Calculated properties

the reaction SiF2CH3* → SiFCH3* + F* on Si-terminated C54-TiSi2(111); r2SCAN+rVV10//rev-vdW-DF2 (remark: the same calculation in rev-vdW-DF2 missed its lab check); E_TS − E_IS, with the adsorbed reactant as initial state 0.38 eV
AlHF* → AlH* + F* on Mo(110); harmonic transition-state theory on RPBE//rev-vdW-DF2; log10(k_f/s⁻¹) at 200 °C -0.7; log10(k_f/s⁻¹) at 300 °C 1.6; log10(k_f/s⁻¹) at 400 °C 3.3; log10 of the backward rate constant in site⁻¹ s⁻¹ at 300 °C and unit coverages 10.5
ZnInGaO4 (space group R3m), Li on Ga's site; hybrid DFT (HSE06) (remark: a charge may not be stable; the carriers may be the host's own); maximum stable charge state 2 e
gas-phase dissociative ionization e⁻ + AlMe(dmae) → Al(dmae) + CH3⁺ + 2 e⁻, dmae: 2-dimethylaminoethoxo; B2GP-PLYP-D3(BJ)//ωB97X-D3(BJ) (remark: not checked against measurements); minimum energy thermochemically required for the reaction at 0 K 11.56 eV
bare Ru(0001), reaction Ru(dmbd)(CO)3 → Ru(dmbd)(CO)3* (between the inhibitors; Ru(dmbd)(CO)3 = tricarbonyl(2,3-dimethylbutadiene)ruthenium) at a full inhibitor layer of pyridine (bound by pyridine → pyridine*; 2.5 per nm²), 1.57 nm² cell, gas at 10 Pa; transition-state theory on optB88-vdW//r2SCAN+rVV10 (remark: not checked against measurements; from a constrained structure, not a true saddle; the inhibitors move aside, over an unknown barrier; the top may be a constrained point on the way into the layer; with estimated vibrations); log10 of the surface reaction rate constant relative to the adsorbed state, k in s⁻¹, T = 250 °C -2.0
gas-phase dissociative electron attachment e⁻ + BMe2(OH2) → BMe(OH2) + CH3⁻; r2SCAN-D4//ωB97X-D3(BJ) (remark: not checked against measurements; a ligand is only loosely held, with no true bond); minimum energy thermochemically required for the reaction at 0 K 3.59 eV
monoclinic Ga2O3, N substituting for O, threefold (two tetrahedral Ga neighbors) O site, charge -1, no free-carrier scattering, 1e20 defects/cm³; r2SCAN + T-matrix and Boltzmann transport (remark: this method missed its lab check on dopants that give free carriers; the defect's scattering is probably a little low); ⟨τ_ph-def⁻¹⟩ at 1.5 THz 0.21 ns⁻¹; ⟨τ_ph-def⁻¹⟩ at 2 THz 1.0 ns⁻¹; ⟨τ_ph-def⁻¹⟩ at 3 THz 3.6 ns⁻¹; ⟨τ_ph-def⁻¹⟩ at 4 THz 18 ns⁻¹; ⟨τ_ph-def⁻¹⟩ at 6 THz 31 ns⁻¹
B-doped W(100) (one substitutional dopant, site 3.1 Å below the surface), B relaxes off the site; RPBE on rescaled rev-vdW-DF2 geometries (remark: the same calculation in rev-vdW-DF2 missed its lab check on pure metals); substitutional impurity formation energy (μ_B set by gaseous BH3 minus 3/2 H2, μ_W by bulk solid W) 1.47 eV; energy of segregation from the corresponding site 4.6 Å deep to this site (negative if favorable) -0.64 eV
SiO2(101) surface in the α-cristobalite phase with a silanol number of 4.9 OH/nm² (single silanols), etch step (*O)3Ge(OH) + HCl(g) → (*O)3GeCl + H2O(g) (HCl replacing OH; Ge in place of the reacting Si atom), 1.63 nm² cell; transition-state theory on RPBE//r2SCAN+rVV10 (remark: r2SCAN+rVV10 missed its lab check on barriers); log₁₀ of the barrier-crossing rate (s⁻¹ per free site) from the gas phase at 25 °C and 1 Torr -9.3; log₁₀ of the barrier-crossing rate (s⁻¹ per free site) from the gas phase at 250 °C and 1 Torr -4.4; log₁₀ of the barrier-crossing rate (s⁻¹ per free site) from the gas phase at 600 °C and 1 Torr -1.8
amorphous Si2N2O surface with 1.7 NH2/nm², 3.4 OH/nm² and 3.4 NH/nm², etch step (*NH)2(*O)SiF + HCl(g) → (*NH)(*O)SiClF + *NH2 (HCl breaking the Si-N back bond), at the Si that starts bonded to F at 1.59, O at 1.64, N at 1.69 and N at 1.71 Å, whose 1.71 Å bond breaks, 1.18 nm² cell; HSE06-D3(BJ)//r2SCAN+rVV10 (remark: its edge-sharing tetrahedra may be unusually reactive; one patch of a glass that a learned potential made; one site of one small amorphous model; the surface is metastable, as it has a lower form); calculated E_gap (thin slab, incl. surface states, products adsorbed) 5.20 eV
H_i near the amorphous SiO2/amorphous InGaZnO4 interface, model 2, 5.0 Å into the amorphous SiO2 from interface 2, bonded to 1 O at charge +1, bonded to 1 Si at charge -1, Fermi level at the VBM of amorphous InGaZnO4, against H2 molecules; HISS (remark: one site in one model; not checked against measurements); defect formation energy E_f for q = +1 -2.75 eV; defect formation energy E_f for q = 0 2.98 eV; defect formation energy E_f for q = -1 5.42 eV
gas-phase dissociative ionization e⁻ + guan → (CH3)2CHNC(N(CH3)2)NC(CH3)2⁺ + H + 2 e⁻, parent molecule: the neutral radical of the N,N'-diisopropyl-2-dimethylamidoguanidinato ligand; B2GP-PLYP-D3(BJ)//ωB97X-D3(BJ) (remark: not checked against measurements); minimum energy thermochemically required for the reaction at 0 K 8.14 eV